| formula | symmetry | case | theory | calculated band gap [eV] |
|---|---|---|---|---|
| orthorhombic ZrIrP | Pnma, No. 62 | (100)-oriented surface, 16.2 Å thick film | optB88-vdW | 0.00 |